First-principles data

HCOO adsorbed on Ru(0001) precovered with 2.5 acac per nm², 1.59 nm² cell, acac: acetylacetonate / rev-vdW-DF2 / net adsorbate charge (Bader partitioning of the electron density) -0.64 e / adsorption-induced work function shift Δφ -0.17 eV / highest unscaled harmonic adsorbate frequency ω_max 2908 cm-1
HCOO coadsorbed with acac on Rh(111) (acac preadsorbed at 1.3 nm⁻²), 1.57 nm² cell, acac: acetylacetonate / rev-vdW-DF2 / net adsorbate charge (Bader partitioning of the electron density) -0.54 e / adsorption-induced work function shift Δφ -0.08 eV / highest unscaled harmonic adsorbate frequency ω_max 2930 cm-1
SiH2Cl adsorbed at 5.7 CO nm⁻² precoverage on the Ni-terminated δ-Ni2Si(100) surface (axes b<a<c), A = 1.05 nm² / rev-vdW-DF2 (remark: the layer rearranges into a higher form than its reference, and a lower one may exist) / net adsorbate charge (Bader partitioning of the electron density) 0.11 e / adsorption-induced work function shift Δφ 0.01 eV / highest unscaled harmonic adsorbate frequency ω_max 2167 cm-1
C2 adsorbed on Ru/Si-terminated CsCl-type RuSi(110) precovered with 14.4 Si per nm², 0.97 nm² cell / rev-vdW-DF2 / net adsorbate charge (Bader partitioning of the electron density) -2.83 e / adsorption-induced work function shift Δφ 0.06 eV / highest unscaled harmonic adsorbate frequency ω_max 1305 cm-1
atomic Cl adsorbed on Si-terminated TaSi2(10-12) precovered with 6.5 I per nm², 1.53 nm² cell / rev-vdW-DF2 (remark: the surface itself rearranges; the search may have missed a lower arrangement of the layer) / net adsorbate charge (Bader partitioning of the electron density) -0.70 e / adsorption-induced work function shift Δφ -0.10 eV / highest unscaled harmonic adsorbate frequency ω_max 239 cm-1
SiH2Cl2 adsorbed on Si-terminated NiSi2(111) precovered with 8.7 Cl per nm², 1.15 nm² cell / rev-vdW-DF2 (remark: the surface itself rearranges) / net adsorbate charge (Bader partitioning of the electron density) 0.01 e / adsorption-induced work function shift Δφ -0.26 eV / highest unscaled harmonic adsorbate frequency ω_max 2216 cm-1
RhF6 adsorbed on the Si-terminated (011) surface of MnP-type RhSi (axes b < a < c) with 12.6 Si per nm² adsorbed beforehand, A = 1.58 nm² / rev-vdW-DF2 (remark: the surface itself rearranges; the layer rearranges into a higher form than its reference, and a lower one may exist; an adsorbed state may be short-lived; it may split as it lands; the search may have missed a lower arrangement of the layer) / net adsorbate charge (Bader partitioning of the electron density) -3.07 e / adsorption-induced work function shift Δφ 1.00 eV / highest unscaled harmonic adsorbate frequency ω_max 600 cm-1
NH2 on Mo(110) in the presence of preadsorbed EtCp (2.3 ligands/nm²), A = 1.75 nm² / rev-vdW-DF2 / net adsorbate charge (Bader partitioning of the electron density) -0.51 e / adsorption-induced work function shift Δφ -0.01 eV / highest unscaled harmonic adsorbate frequency ω_max 3365 cm-1